Ba3Sc2Bi4 in C2/m, No. 12 / r²SCAN+rVV10 / electron effective mass m*: 2.50 m_0
Sr4Bi2O9 in P21/c, No. 14 / r²SCAN / electron effective mass m*: 1.00 m_0
NaPmCr2O8 in I-4m2 / r²SCAN / electron effective mass m*: 1.20 m_0
Li2AgYBr6 in C2 / r²SCAN+rVV10 / electron effective mass m*: 2.90 m_0
PbSb2O6-type MnSb2O6 / r²SCAN+U / electron effective mass m*: 0.33 m_0
KV3O6(SeO3)2 in P63, No. 173 / r²SCAN / electron effective mass m*: 10.00 m_0
Li4Ca2ThAs4 in Immm, No. 71 / r²SCAN / electron effective mass m*: 0.30 m_0
Ba2CaS3 in Immm, No. 71 / r²SCAN+rVV10 / electron effective mass m*: 0.45 m_0